DFT results

Crystal	Symmetry	Method	Absolute value of the nuclear quadrupole coupling constant of hydrogen [MHz]	Frequency of the uppermost H NQR line [MHz]
CaH2P4O12	P21/c	r2SCAN	0.165	0.126